First-principles data

When substitutional As on the Si site in beta-Si3N4 (defects of charge +1 at 1×10²⁰ cm⁻³, no scattering by free electrons or holes, mean over crystal directions) is calculated with PBEsol (partly with r2SCAN force constants) + T-matrix and Boltzmann transport (remark: the same calculation in r2SCAN missed its lab check on dopants that give free carriers; this method makes the pure crystal's conductivity far too high), the lattice thermal conductivity κL at 300 K in the mass-only approximation for defect scattering is 100 W/(m K). When an interstitial B atom in 2H-MoSe2 [P6_3/mmc, #194] is calculated with r2SCAN+rVV10 with HSE06 band edges (remark: a lower state may be missing), the q_max (stable charge states) is 1 e and the lowest stable defect charge state is -1 e.